1. a free-standing (011) film of 8 cation layers cut from polar orthorhombic (Pca21) Hf0.5Zr0.5O2, polar axis c, Hf and Zr in alternate planes, with 2 × (F⁻ added on the positive face and O replaced by F on the negative face) per 37 Å² cell, faces named by its polarization as cut: r²SCAN+rVV10 (remark: not checked against measurements; the film left that phase as it relaxed, and what it became depends on the search) average bond length in cation layer 1 from the positive polar surface 2.076 Å, average bond length in cation layer 2 from the positive polar surface 2.133 Å, average bond length in cation layer 3 from the positive polar surface 2.131 Å, average bond length in cation layer 4 from the positive polar surface 2.146 Å, average bond length in cation layer 5 from the positive polar surface 2.146 Å, average bond length in cation layer 6 from the positive polar surface 2.131 Å
2. unsupported (110) nanosheet comprising 5 cationic layers of m-HfO2 (P21/c), clean surface: r²SCAN+rVV10 (remark: not checked against measurements) mean cation–anion bond length in cation layer 1 (numbered from the higher-vacuum-level side) 2.040 Å, mean cation–anion bond length in cation layer 2 (numbered from the higher-vacuum-level side) 2.137 Å, mean cation–anion bond length in cation layer 3 (numbered from the higher-vacuum-level side) 2.118 Å, mean cation–anion bond length in cation layer 4 (numbered from the higher-vacuum-level side) 2.123 Å, mean cation–anion bond length in cation layer 5 (numbered from the higher-vacuum-level side) 2.063 Å
3. unsupported (100) nanosheet comprising 6 cationic layers of m-ZrO2 (P21/c), bare slab subjected to a biaxial strain of +3%: r²SCAN+rVV10 (remark: not checked against measurements) ⟨d_bond⟩ in cation layer 1 from the surface (both faces averaged) 2.086 Å, ⟨d_bond⟩ in cation layer 2 from the surface (both faces averaged) 2.154 Å, ⟨d_bond⟩ in cation layer 3 from the surface (both faces averaged) 2.159 Å
4. isolated Al2O3(100) slab of 6 cation layers built from the θ phase (C2/m), indices based on a 11.8 × 2.9 × 5.6 Å unit cell, 2×1 supercell, coverage of 2 H2O per 33 Å² on each side: r²SCAN+rVV10 (remark: not checked against measurements) ⟨d_bond⟩ in cation layer 1 from the surface (both faces averaged) 1.843 Å, ⟨d_bond⟩ in cation layer 2 from the surface (both faces averaged) 1.850 Å, ⟨d_bond⟩ in cation layer 3 from the surface (both faces averaged) 1.850 Å